Computed values

Mg₂Sr₃O₅ (Immm, no. 71) / DFT (r2SCAN) / net moment: 0.00 μB/atom
Tl₃S₂ (Pm, no. 6) / r2SCAN+rVV10 / net moment: 0.00 μB/atom